Computed values

When InP (+2.4% [111] uniaxial strain, lateral dimensions fixed) is calculated with DFT (PBE), the E(ε) − E(0) is 5.268 meV atom⁻¹ and the uniaxial stress σ (positive in tension) is 2.632 GPa. We ran PBE+D3(BJ) on 2H-SiC ((0001) biaxial strain, ε = -0.8%) and found that its E(ε) − E(0) is 2.501 meV atom⁻¹ and its ⟨σ∥⟩ (tension positive) is -4.859 GPa. When D022 Al3Nb (uniaxial strain ∥ [110]: -1%) is calculated with PET-MAD-S 1.6 (machine-learned potential), the E(ε) − E(0) is 1.374 meV atom⁻¹ and the uniaxial stress σ (positive in tension) is -2.896 GPa. We ran DFT (PBEsol) on zinc blende AlP ((110) biaxial strain, ε = -0.8%) and found that its E(ε) − E(0) is 1.479 meV atom⁻¹ and its ⟨σ∥⟩ (tension positive) is -1.404 GPa. We ran AM05 on YSeH (P-6m2) (uniaxial strain ∥ [11-20]: +1.6%) and found that its E(ε) − E(0) is 2.064 meV atom⁻¹ and its uniaxial stress σ (positive in tension) is 2.508 GPa. We ran DFT (PBEsol) on fluorite-type Ga2Pt (Fm-3m) ((110) biaxial strain, ε = -2%) (remark: doubtful) and found that its E(ε) − E(0) is 6.560 meV atom⁻¹. When Zn2SSe (P-4m2) ((001) biaxial strain, ε = -3%) is calculated with DFT-LDA, the E(ε) − E(0) is 11.56 meV atom⁻¹ and the ⟨σ∥⟩ (tension positive) is -3.071 GPa. When cassiterite (SnO2) (biaxially strained by +3% in the (001) plane, cell otherwise fixed) is calculated with revPBE+D3(BJ), the E(ε) − E(0) is 21.27 meV atom⁻¹ and the ⟨σ∥⟩ (tension positive) is 8.125 GPa.